First-principles data

InGa4NAs4 (space group R3m, #160), neutral gallium vacancy (VGa) (site 1 of 4), periodic cell with 40 atoms
functional: r2SCAN meta-GGA
remark: doubtful
total spin magnetic moment of the cell: 0.192 μ_B
largest local spin magnetic moment μ_spin: 0.036 μ_B

2H-stannic sulfide (space group P-3m1), Re-for-Sn substitution, 1 in 9
functional: DFT-LDA
remark: doubtful: the moment doesn't fit the electron count, so bands are partly filled on this k-mesh
total spin magnetic moment of the cell: 1.386 μ_B
largest local spin magnetic moment μ_spin: 0.689 μ_B

thallium indium titanium chloride (Tl2InTiCl6) (space group R-3, #148), platinum at the titanium position (PtTi), substituted fraction x = 1/4
functional: r²SCAN+rVV10
remark: doubtful
total spin magnetic moment of the cell: 4 μ_B

akimotoite (magnesium metasilicate), antimony at the magnesium position (SbMg), substituted fraction x = 1/14
functional: optB86b-vdW
total spin magnetic moment of the cell: 0.998 μ_B
largest local spin magnetic moment μ_spin: 0.371 μ_B

Na2AgSbCl6 (space group R3, #146), magnesium at the silver position (MgAg), substituted fraction x = 1/4
functional: BEEF-vdW
total spin magnetic moment of the cell: 0.998 μ_B
largest local spin magnetic moment μ_spin: 0.121 μ_B

rhombohedral sodium azide, oxygen at the nitrogen position (ON) (4-fold site), substituted fraction x = 1/39
functional: HSE06 hybrid DFT
total spin magnetic moment of the cell: 1 μ_B
largest local spin magnetic moment μ_spin: 0.250 μ_B

NaGdSe2 (space group R-3m), S substituting for Se, 25% S
functional: r2SCAN meta-GGA
total spin magnetic moment of the cell: 14 μ_B
largest local spin magnetic moment μ_spin: 7.019 μ_B

Al2B4N5As (space group R3, #146), germanium at the aluminum position (GeAl) (site 2 of 2), substituted fraction x = 1/8
functional: DFT (PBEsol)
remark: doubtful: the moment doesn't fit the electron count, so bands are partly filled on this k-mesh
total spin magnetic moment of the cell: 0.558 μ_B
largest local spin magnetic moment μ_spin: 0.023 μ_B

In3Se2S (space group P3m1, #156), neutral indium on the selenium site (InSe) (site 4 of 4), periodic cell with 48 atoms
functional: r²SCAN+D3(BJ)
remark: doubtful: the moment doesn't fit the electron count, so bands are partly filled on this k-mesh
total spin magnetic moment of the cell: 0.556 μ_B
largest local spin magnetic moment μ_spin: 0.102 μ_B

α-germanium, substitutional molybdenum (MoGe), substituted fraction x = 1/54
functional: r2SCAN meta-GGA
total spin magnetic moment of the cell: 2 μ_B
largest local spin magnetic moment μ_spin: 1.523 μ_B

palmierite-type Ba3Nb2O8 (space group R-3m), Er substituting for Nb, 1 in 4
functional: DFT (PBEsol)
total spin magnetic moment of the cell: 5 μ_B
largest local spin magnetic moment μ_spin: 3.110 μ_B

orthorhombic GeS (space group Pnma), V substituting for Ge, 1 in 16
functional: r²SCAN+rVV10
total spin magnetic moment of the cell: 3 μ_B
largest local spin magnetic moment μ_spin: 2.461 μ_B

mercury thallium tin iodide (HgTl2SnI4) (space group C2/m, #12), magnesium at the thallium position (MgTl), Mg doping level: 25%
functional: r2SCAN meta-GGA
remark: doubtful: the cells may differ in a second way, such as a distortion that only some of them made, so their differences needn't come from the stated change
total spin magnetic moment of the cell: 1 μ_B
largest local spin magnetic moment μ_spin: 0.338 μ_B

Na3MgHP2O8 (space group P-1, #2), germanium at the phosphorus position (GeP), substituted fraction x = 1/6
functional: BEEF-vdW
total spin magnetic moment of the cell: 1 μ_B
largest local spin magnetic moment μ_spin: 0.534 μ_B

triclinic CuWO4 (space group P-1), Ir substituting for W, 1 in 4
functional: r2SCAN meta-GGA
remark: not the ground state; doubtful: the moment doesn't fit the electron count, so bands are partly filled on this k-mesh
total spin magnetic moment of the cell: 6.721 μ_B
largest local spin magnetic moment μ_spin: 1.033 μ_B

thortveitite-type indium germanate, silver at the germanium position (AgGe), substituted fraction x = 1/6
functional: DFT-LDA
total spin magnetic moment of the cell: 1 μ_B
largest local spin magnetic moment μ_spin: 0.276 μ_B

ordered HgSe0.75Te0.25 (space group Pmn21, #31), neutral mercury vacancy (VHg) (site 1 of 3), periodic cell with 32 atoms
functional: HSE06 hybrid DFT
remark: doubtful
total spin magnetic moment of the cell: 2 μ_B

rubidium magnesium iridium chloride (RbMgIrCl6) (space group P312, #149), neutral fluorine interstitial (F_i), periodic cell with 27 atoms
functional: optPBE-vdW
total spin magnetic moment of the cell: 1 μ_B
largest local spin magnetic moment μ_spin: 0.275 μ_B

In3GaAs4 (space group P-4m2), Zn substituting for In (site 3 of 3), 1 in 12
functional: r2SCAN meta-GGA
remark: doubtful
total spin magnetic moment of the cell: 0.472 μ_B
largest local spin magnetic moment μ_spin: 0.058 μ_B

BeTe (space group F-43m), Cr substituting for Be, 1 in 27
functional: TASK
total spin magnetic moment of the cell: 4.011 μ_B
largest local spin magnetic moment μ_spin: 4.034 μ_B

ordered In0.4Al0.6P0.6As0.4 (space group Cm, #8), tin at the phosphorus position (SnP) (next to 4 Al), Sn doping level: 11.1%
functional: r2SCAN meta-GGA
total spin magnetic moment of the cell: 1 μ_B
largest local spin magnetic moment μ_spin: 0.172 μ_B

nickel thallium osmium oxide (NiTl2OsO6) (space group Fm-3m, #225), neutral oxygen vacancy (VO), periodic cell with 40 atoms
functional: SOGGA
remark: not the ground state; doubtful: the moment doesn't fit the electron count, so bands are partly filled on this k-mesh
total spin magnetic moment of the cell: 5.876 μ_B
largest local spin magnetic moment μ_spin: 1.520 μ_B

magnesium zirconium tin oxide (Mg2ZrSnO6) (space group R3, #146), neutral magnesium vacancy (VMg) (site 2 of 2), periodic cell with 40 atoms
functional: EV93
total spin magnetic moment of the cell: 2 μ_B
largest local spin magnetic moment μ_spin: 0.260 μ_B

cinnabar-type cadmium telluride, manganese at the cadmium position (MnCd), substituted fraction x = 1/12
functional: r²SCAN+rVV10
total spin magnetic moment of the cell: 5 μ_B
largest local spin magnetic moment μ_spin: 4.529 μ_B

AlBrI2 (space group Cm, #8), neutral bromine vacancy (VBr), periodic cell with 36 atoms
functional: TASK
total spin magnetic moment of the cell: 0.991 μ_B
largest local spin magnetic moment μ_spin: 0.264 μ_B

PtSSe (space group R-3m, #166), vanadium at the platinum position, substituted fraction x = 1/8
functional: r²SCAN+rVV10
remark: doubtful: the moment doesn't fit the electron count, so bands are partly filled on this k-mesh
total spin magnetic moment of the cell: 1.504 μ_B
largest local spin magnetic moment μ_spin: 1.572 μ_B

RbSO4F (space group P-1, #2), phosphorus at the sulfur position (PS), P doping level: 25%
functional: r²SCAN+D3(BJ)-ATM
total spin magnetic moment of the cell: 1 μ_B
largest local spin magnetic moment μ_spin: 0.362 μ_B

CdS (cadmium sulfide) (space group R3m, #160), neutral cadmium vacancy (VCd) (site 2 of 3), periodic cell with 24 atoms
functional: PBEsol+SOC
remark: doubtful: the moment doesn't fit the electron count, so bands are partly filled on this k-mesh
total spin magnetic moment of the cell: 1.485 μ_B
largest local spin magnetic moment μ_spin: 0.230 μ_B
maximum magnitude of the site-projected orbital moment: 0.003 μ_B

BaVAsO6 (space group P312), neutral As interstitial, 27-atom cell
functional: r2SCAN meta-GGA
total spin magnetic moment of the cell: 3 μ_B
largest local spin magnetic moment μ_spin: 0.809 μ_B

Hf2TiSiO8 (space group I-4m2), Sc substituting for Ti, 1 in 4
functional: MS1
total spin magnetic moment of the cell: 0.997 μ_B
largest local spin magnetic moment μ_spin: 0.053 μ_B

barium iron tin oxide (Ba3FeSn2O9) (space group P-3m1, #164), strontium at the barium position (SrBa) (site 2 of 2), substituted fraction x = 1/9
functional: HSE06 hybrid DFT
total spin magnetic moment of the cell: 12 μ_B
largest local spin magnetic moment μ_spin: 3.764 μ_B

lithium niobium iron oxide (Li4NbFe3O12) (space group P2, #3), neutral iron on the lithium site (FeLi) (site 4 of 4), periodic cell with 40 atoms
functional: r²SCAN+rVV10
remark: not the ground state
total spin magnetic moment of the cell: 21 μ_B
largest local spin magnetic moment μ_spin: 3.788 μ_B